DFT results

formula, system, functional, remark, result
amorphous In-Ga oxide (In:Ga = 1:1), "Ga atom (bonded to 5 O; 3.17 Å from the defect) at an O vacancy (charge +2; the missing O was bonded to 1 In and 2 Ga; nearest metals Ga at 1.7 Å, Ga at 1.8 Å, In at 2.1 Å, Ga at 2.9 Å and Ga at 3.2 Å)", LAK on r2SCAN geometries, "such values missed their lab check; a learned potential made the glass; includes a lasting rearrangement of the glass; the sign means little, as η is near 1", quadrupole coupling C_Q of ⁷¹Ga -12.3 MHz
amorphous indium gallium zinc oxide with an atomic ratio of In:Ga:Zn = 2:3:1, "Ga atom (bonded to 4 O at 1.83 to 1.90 Å), melt-quench model no. 6, without defects", HSE06 on r2SCAN geometries, "such values missed their lab check; a learned potential made the glass; the sign means little, as η is near 1", quadrupole coupling C_Q of ⁷¹Ga -15.5 MHz
amorphous ternary oxide containing indium and gallium in a mole ratio of 1 to 2, "Ga atom (bonded to 4 O; 3.67 Å from the defect) at interstitial H (charge -1; as H on metal; nearest metals Ga at 1.5 Å, Ga at 2.8 Å, Ga at 3.0 Å, Ga at 3.3 Å and In at 3.4 Å)", HSE06 on r2SCAN geometries, such values missed their lab check; a learned potential made the glass; usually not the lowest form at this charge, quadrupole coupling C_Q of ⁷¹Ga 8.1 MHz
amorphous indium gallium zinc oxide with an atomic ratio of In:Ga:Zn = 1:4:1, "Ga atom (bonded to 5 O; 3.30 Å from the defect) at interstitial H (charge -1; as a hydroxyl; nearest metals Ga at 2.4 Å, In at 2.7 Å, Ga at 3.0 Å, Ga at 3.3 Å and Ga at 3.4 Å)", LAK on r2SCAN geometries, "such values missed their lab check; a learned potential made the glass; metals trap two of the electrons, and in HSE06 such forms are almost never as stable as charge +1; includes a lasting rearrangement of the glass", quadrupole coupling C_Q of ⁷¹Ga -15.0 MHz
amorphous ternary oxide containing gallium and zinc in a mole ratio of 5 to 1, "Ga atom (with a share of the trapped electrons; neighbours O at 1.85, 1.88 and 1.90 Å; nearest metal Ga at 2.45 Å; 1.61 Å from the defect) at an O vacancy (charge 0; the missing O was bonded to 2 Ga and 1 Zn; nearest metals Ga at 1.6 Å, Ga at 1.6 Å, Zn at 2.3 Å, Ga at 2.9 Å and Ga at 3.2 Å)", LAK on r2SCAN geometries, such values missed their lab check; a learned potential made the glass, quadrupole coupling C_Q of ⁷¹Ga -21.1 MHz; field-gradient asymmetry η 0.56
amorphous ternary oxide containing gallium and zinc in a mole ratio of 2 to 1, "Ga atom (bonded to 4 O; 3.70 Å from the defect) at an O vacancy holding one H (charge +1; as H on metal; the missing O was bonded to 2 Ga and 2 Zn; nearest metals Ga at 2.2 Å, Zn at 2.4 Å, Ga at 2.4 Å, Zn at 2.6 Å and Ga at 3.5 Å)", LAK on r2SCAN geometries, "such values missed their lab check; a learned potential made the glass; the sign means little, as η is near 1", quadrupole coupling C_Q of ⁷¹Ga 13.6 MHz
amorphous ternary oxide containing gallium and zinc in a mole ratio of 1 to 1, "Ga atom (bonded to 4 O at 1.80 to 1.91 Å), melt-quench model no. 8, without defects", r2SCAN, such values missed their lab check; a learned potential made the glass, quadrupole coupling C_Q of ⁷¹Ga 17.8 MHz; field-gradient asymmetry η 0.47
amorphous indium gallium zinc oxide with an atomic ratio of In:Ga:Zn = 3:2:1, "Ga atom (bonded to 4 O at 1.82 to 1.87 Å) (the lower in coupling of 2 such), melt-quench model no. 4, without defects", r2SCAN, such values missed their lab check; a learned potential made the glass, quadrupole coupling C_Q of ⁷¹Ga -10.8 MHz; field-gradient asymmetry η 0.65
amorphous In-Ga oxide (In:Ga = 1:5), "Ga atom (bonded to 4 O; 2.89 Å from the defect) at an O vacancy holding two H (charge 0; as two H on metals; the missing O was bonded to 3 Ga; nearest metals Ga at 2.0 Å, Ga at 2.1 Å, Ga at 2.5 Å, Ga at 3.4 Å and In at 3.5 Å)", HSE06 on r2SCAN geometries, such values missed their lab check; a learned potential made the glass, quadrupole coupling C_Q of ⁷¹Ga -13.9 MHz